First-principles data

Compound; System; Method; Remark; Arrhenius activation energy Ea with the adsorbed state as initial state, T = 250 °C [eV]; log10 of the surface reaction rate constant relative to the adsorbed state, k in s⁻¹, T = 250 °C; log10 of the reactive uptake coefficient at 250 °C
clean W(110) surface; "reaction Hf(NMe2)4 → C8H23HfN4* + H* (by C-H scission; Hf(NMe2)4 = tetrakis(dimethylamido)hafnium) at a full inhibitor layer of pentanenitrile (bound by BuCN → C5H8N* + ½ H2; 2.7 per nm²), 1.48 nm² supercell, gas pressure 10 Pa"; transition-state theory on rev-vdW-DF2//r2SCAN+rVV10; "not checked against measurements; with estimated vibrations"; 0.92; -0.4; -13.1